Crystal, Symmetry, Case, Theory, Remark, Result
NaYP2O7 (sodium yttrium pyrophosphate), No. 4, "Si(P) (site 1 of 2), 1 in 8", vdW-DF-cx, -, net spin magnetisation per cell 1 μ_B; largest local spin magnetic moment μ_spin 0.438 μ_B
CaTiGeO5, C2/c, "Cl substituting for O (next to 1 Ge), 1 in 20", r²SCAN, -, net spin magnetisation per cell 1 μ_B; largest local spin magnetic moment μ_spin 0.413 μ_B
SnGe5Si8, Cm, "neutral Si vacancy (site 4 of 8), 42-atom cell", r²SCAN, "doubtful: the moment doesn't fit the electron count, so bands are partly filled on this k-mesh", net spin magnetisation per cell 0.771 μ_B; largest local spin magnetic moment μ_spin 0.240 μ_B
α-nickel molybdate, -, "Pd(Ni) (site 2 of 2), 1 in 4", GGA-PBEsol, -, net spin magnetisation per cell 8 μ_B; largest local spin magnetic moment μ_spin 1.534 μ_B
Cu2Ni3Ru2, No. 160, "Ag(Cu) (next to 6 Cu and 6 Ni), 25% Ag", r²SCAN, doubtful, net spin magnetisation per cell 4.202 μ_B
alpha-AgGaO2, R-3m, "Ge substituting for Ag, 1 in 7", GGA-PBEsol, doubtful, net spin magnetisation per cell 0.480 μ_B; largest local spin magnetic moment μ_spin 0.070 μ_B
Hg3Cd3S5Te, No. 156, "Al(Hg) (site 3 of 3), 1 in 9", HSE, doubtful, net spin magnetisation per cell 0.000 μ_B; largest local spin magnetic moment μ_spin 0.000 μ_B
r-boron nitride, -, "B(i)^{0}, 64-atom cell", r²SCAN, -, net spin magnetisation per cell 1 μ_B; largest local spin magnetic moment μ_spin 0.184 μ_B
Hf2ZrS3Se3, P31m, "neutral Cu interstitial, 27-atom cell", HSE06+D3(BJ), doubtful, net spin magnetisation per cell 0.000 μ_B; largest local spin magnetic moment μ_spin 0.000 μ_B
KHBr2, No. 140, "Se(Br), 1 in 16", r2SCAN+rVV10, -, net spin magnetisation per cell 1 μ_B; largest local spin magnetic moment μ_spin 0.140 μ_B
CoPd2Cs2S4, No. 69, "V(Cs)^{0}, 36-atom cell", r2SCAN+rVV10, -, net spin magnetisation per cell 5 μ_B; largest local spin magnetic moment μ_spin 1.418 μ_B
orthorhombic iron disilicide, -, "Bi(Si) (site 1 of 2), 1 in 16", r2SCAN+rVV10, -, net spin magnetisation per cell 1 μ_B; largest local spin magnetic moment μ_spin 0.513 μ_B
NaCl-type barium oxide, -, "Si(O), 12.5% Si", WC, -, net spin magnetisation per cell 2 μ_B; largest local spin magnetic moment μ_spin 0.872 μ_B
RhClI2, -, "Te(I) in a sheet, 1 in 16", r²SCAN, -, net spin magnetisation per cell 1 μ_B; largest local spin magnetic moment μ_spin 0.394 μ_B
La2BaO4, No. 63, "V(La)^{0}, 28-atom cell", WC, -, net spin magnetisation per cell 3 μ_B; largest local spin magnetic moment μ_spin 0.488 μ_B
K2MgH4Cr2O10, P-1, "Br substituting for O (site 3 of 5), 1 in 20", LDA+U, -, net spin magnetisation per cell 0.999 μ_B; largest local spin magnetic moment μ_spin 0.959 μ_B
Ge2Bi2S2Te3, No. 160, "V(Te)^{0} (next to 6 Bi), 36-atom cell", r2SCAN+rVV10, -, net spin magnetisation per cell 0.068 μ_B; largest local spin magnetic moment μ_spin 0.023 μ_B
MgZnO2, Pmc21, "neutral Mg vacancy, 32-atom cell", GGA-PBEsol, -, net spin magnetisation per cell 2 μ_B; largest local spin magnetic moment μ_spin 0.270 μ_B
CaF2 (calcium fluoride), No. 62, "N(i)^{0}, 48-atom cell", GGA-PBEsol, -, net spin magnetisation per cell 1 μ_B; largest local spin magnetic moment μ_spin 0.490 μ_B
AgBC4N4 (silver tetracyanoborate), No. 215, "Sc(Ag), 1 in 4", r²SCAN, -, net spin magnetisation per cell 2 μ_B; largest local spin magnetic moment μ_spin 0.572 μ_B
ordered AlP0.875As0.125, No. 38, "V(P)^{0} (site 2 of 5), 32-atom cell", r²SCAN, doubtful, net spin magnetisation per cell 1 μ_B
copper aluminate spinel, -, "S(O), 1 in 16", M06-SX, doubtful, net spin magnetisation per cell 2 μ_B; largest local spin magnetic moment μ_spin 0.867 μ_B
BiSrO3, No. 146, "V(Sr)^{0} (site 2 of 2), 30-atom cell", optB88-vdW, "doubtful: the moment doesn't fit the electron count, so bands are partly filled on this k-mesh", net spin magnetisation per cell 0.863 μ_B; largest local spin magnetic moment μ_spin 0.138 μ_B
AlZn2CuS4, No. 121, "Ti(Al), 1 in 5", N12, -, net spin magnetisation per cell 1 μ_B; largest local spin magnetic moment μ_spin 0.813 μ_B
antifluorite sodium selenide, -, "V(Na)^{0}, 24-atom cell", r²SCAN, -, net spin magnetisation per cell 1 μ_B; largest local spin magnetic moment μ_spin 0.129 μ_B
Cs2BrClF2, I4mm, "neutral Br vacancy, 30-atom cell", AM05, -, net spin magnetisation per cell 1 μ_B; largest local spin magnetic moment μ_spin 0.645 μ_B
NiAl5Ca4O13, No. 112, middle pair, r²SCAN, -, net spin magnetisation per cell 6 μ_B; largest local spin magnetic moment μ_spin 1.974 μ_B
Na4OI2, I4/mmm, "Se substituting for I, 1 in 10", r2SCAN+D3(BJ), -, net spin magnetisation per cell 1 μ_B; largest local spin magnetic moment μ_spin 0.215 μ_B
CuLi5O4, No. 12, "Li(Cu)^{0}, 40-atom cell", GGA-PBEsol, -, net spin magnetisation per cell 2 μ_B; largest local spin magnetic moment μ_spin 0.374 μ_B
β-B3Si, -, "vanadium-on-Si substitution (site 1 of 2), 1 in 8", r2SCAN+rVV10, -, net spin magnetisation per cell 1 μ_B; largest local spin magnetic moment μ_spin 0.784 μ_B
CsRbK2Cl4, P2/m, "neutral Rb vacancy, 32-atom cell", r2SCAN+rVV10, -, net spin magnetisation per cell 1 μ_B; largest local spin magnetic moment μ_spin 0.122 μ_B
Ta2VO6, P42/mnm, "Te substituting for Ta, 25% Te", GGA-PBEsol, not the ground state, net spin magnetisation per cell 5 μ_B; largest local spin magnetic moment μ_spin 1.760 μ_B